Al3Ga2Sb2P3 (No. 8) / N12 / energy of mixing ΔE_mix (reference states: Ga2Al3Sb5 and Ga2Al3P5, both in space group Cm) 39.24 meV per atom
Ga2Al3SbP4 (Cm) / HSE06 / energy of mixing ΔE_mix (reference states: Ga2Al3Sb5 and Ga2Al3P5, both in space group Cm) 24.43 meV per atom
Al3Ga2Sb4P (No. 8) / N12 / energy of mixing ΔE_mix (reference states: Ga2Al3Sb5 and Ga2Al3P5, both in space group Cm) 37.39 meV per atom